DFT results

Q: What does DFT-PBEsol give for Pd2As in C2/c?
A: The energy of formation is -0.37 eV/atom.